orthorhombic Mg4HfN4 (#63), neutral V_N, N-rich
functional: r²SCAN
formation energy: 4.1 eV

M'-type erbium orthotantalate
functional: r2SCAN (on a learned potential's structures, which DFT didn't relax again where its forces were small, with any size correction from that potential's own relaxations)
remark: here with no correction for the supercell's size
migration barrier for interstitial Cu along the easiest path: 0.649 eV